[r²SCAN+rVV10] NaInGe₂ (C222₁, orthorhombic): bulk modulus = 51 GPa
[HSE] GeS (germanium(II) sulfide) (R3m, rhombohedral): computed electronic band gap = 0.62 eV; vs expt.: GeS (Pnma): band gap 1.77 eV (298 K)